Computed values

The band of the rock of CH3 bonded to Al (mixed with the motion of the slab's own bonds; 3 modes per cell) at the reacting site after the step O-SiMe3* + AlMe3 → O-AlMe2* + SiMe4 (earlier: SiMe3(NMe2) binds at O-H and loses NMe2 as HNMe2) on SiO2(101) (α-cristobalite, 4.9 single silanols/nm²) (simulation cell of 1.6 nm²) was studied in GGA-PBEsol (remark: not checked against measurements; the product may have lower forms; less sure, as it couples to atoms that were held; rough, from few k-points), where its infrared intensity (per cell, summed over both in-plane directions) equals 27 km/mol.